NaLi3TiS4 (space group P-43m) / PBEsol / m_h* (harmonic average over directions) 1.775 m_e / G_H 8.38 GPa / Young's modulus (Voigt–Reuss–Hill average) 22.55 GPa / C11 48.13 GPa / C12 12.61 GPa